According to PBE, ClO4Ta (space group No. 4) has a net spin moment of 0.00 μB per atom. According to r2SCAN+rVV10, NiO2Ra (space group No. 63) has a net spin moment of 0.00 μB per atom.